Tl$_3$InS$_3$ (thallium indium sulfide) [P2$_1$/m, #11] was studied in r2SCAN+rVV10, where its computed E$_g$ equals 1.09 eV.

La$_5$NiAu$_2$ intermetallic [Pbam, #55] was studied in r²SCAN, where its optical absorption per unit volume of a small spherical particle in water between 400 and 700 nm equals 23 μm²/μm³ and its optical absorption per unit volume of a small spherical particle in water between 700 and 1350 nm equals 4.8 μm²/μm³.

CaLaNiZn intermetallic [Amm2, #38] was studied in r²SCAN, where its width of the energy range where the principal components of Re ε differ in sign equals 0.00 eV and its ⟨ε$_2$^inter⟩ (800–2500 nm) equals 47.

Within r²SCAN, Y$_2$PdAg intermetallic [P4/mmm, #123] is found to have a width of the energy range where the principal components of Re ε differ in sign of 0.00 eV and a ⟨ε$_2$^inter⟩ (800–2500 nm) of 14.

KAcSeS [R3m] was studied in r2SCAN+rVV10 shifted to the HSE06 gap, where its lowest photon energy with direct absorption coefficient α$_{dir}$ ≥ 1 μm⁻¹ equals 3.68 eV, its computed E$_{onset}$ − E$_g$ equals 0.24 eV, its lowest photon energy with direct absorption coefficient α$_{dir}$ ≥ 10 μm⁻¹ equals 3.83 eV, its direct optical absorption coefficient α at λ = 589 nm equals 0.00 per μm and its maximum theoretical PV efficiency for a 0.5-micrometer-thick absorber (direct absorption only) equals 0.6 %.

HfTi3Zn8 [P3m1] was studied in r²SCAN, where its number of electrons in occupied 5d states per Hf atom equals 3.7, its normalized first moment of the occupied Hf 5d projected density of states about E$_F$ equals -2.00 eV, its number of electrons in occupied 3d states per Ti atom equals 3.1, its normalized first moment of the occupied Ti 3d projected density of states about E$_F$ equals -1.29 eV, its number of electrons in occupied 3d states per Zn atom equals 9.9 and its normalized first moment of the occupied Zn 3d projected density of states about E$_F$ equals -7.54 eV.

Ni$_3$Ge (nickel germanide) [P6$_3$/mmc, #194] was studied in r²SCAN (remark: metallic, and in good metals electrons carry most of the heat), where its Wiedemann–Franz electronic thermal conductivity at 300 K equals 55 W/m·K, its ratio of bulk to shear moduli (K/G) equals 2.95, its longitudinal wave speed c$_L$ equals 5.78 km s⁻¹, its transverse sound velocity equals 2.79 km s⁻¹, its average sound velocity equals 3.14 km s⁻¹, its Debye temperature (Θ$_D$) equals 420 K and its minimal lattice thermal conductivity (k$_{min}$) equals 1.3 W/m·K.

Ba$_2$SiPo$_2$S$_2$ [P2$_1$/m, #11] was studied in r2SCAN+rVV10, where its b-axis hole effective mass equals 0.26 m0, its hole effective mass along c equals 1.0 m0 and its effective mass of holes normal to the (100) plane equals 1.5 m0.

Within r2SCAN+rVV10, Ba$_7$SrAu$_3$ intermetallic [Cm, #8] is found to have a formation energy of -0.42 eV/atom.

Within r2SCAN+U, NiCuGe$_2$O$_6$ [C2/c, #15] is found to have an n-type DOS effective mass of 9.7 m0, a N$_C$ (300 K) of 7.6e+20 cm⁻³, an energy offset of the next same-spin conduction band of 0.00 eV, a hole eff. mass of 10 m0, a hole density-of-states effective mass of 10 m0 and an effective density of states for holes at T = 300 K of 8.4e+20 cm⁻³.

Within r2SCAN+rVV10 shifted to the HSE06 gap, C$_{12}$H$_6$Cl$_2$N$_4$O$_5$ [P$\bar{1}$, #2] is found to have a refractive index n at 41° from [010] (λ = 589 nm) of 1.60, a refractive index for 589 nm light polarised at an angle of 21° to the a-axis of 2.02 and a n (λ = 589 nm, E at 44° to c) of 2.35.

Within r2SCAN+rVV10, NH4GaF4 [I4/mcm] is found to have a number of electrons in occupied 2p states per N atom of 4.2, an occupied N 2p band centre relative to the VBM of -5.75 eV, a number of electrons in occupied 1s states per H atom of 0.4, an occupied H 1s band centre relative to the VBM of -5.77 eV, a number of electrons in occupied 4s states per Ga atom of 0.4 and an occupied Ga 4s band centre relative to the VBM of -5.08 eV.

Within r²SCAN, Ta3WMo8 [P1] is found to have an average Bader charge of Ta of 0.54 e, an average Bader charge of W of -0.44 e and an average Bader charge of Mo of -0.15 e.

C$_5$H$_3$N$_3$OS [C2/c, #15] was studied in r2SCAN+rVV10, where its unsigned quadrupole coupling constant (QCC) of S equals 26.8 MHz and its S NQR frequency ν$_{NQR}$ (highest line) equals 13.8 MHz.

Within r2SCAN+rVV10, SiTeS [P21/c] is found to have an elastic stiffness constant C$_{44}$ of 9.8 GPa, an elastic stiffness constant C$_{55}$ of 13.5 GPa, an elastic stiffness constant C$_{66}$ of 6.4 GPa, an elastic stiffness constant C$_{15}$ of 2.7 GPa, an elastic stiffness constant C$_{25}$ of -5.0 GPa and an elastic stiffness constant C$_{35}$ of -7.4 GPa.

Na$_3$SbSe$_3$ [P2$_1$3, #198] was studied in r2SCAN+rVV10, where its VB1–VB2 splitting equals 0.00 eV.